Computed values

Q: What does hybrid DFT (HSE06) give for In3Ga3As2Sb4 (P3m1) (remark: doubtful)?
A: The calculated energy separation between the highest filled and lowest empty states is 0.016 eV.

Q: What does hybrid DFT (HSE06) give for substitutional Ge on the Sn site (Ge_Sn) in Nb4SnSe8 (F-43m) (1 in 4)?
A: The calculated energy separation between the highest filled and lowest empty states is 0.000 eV.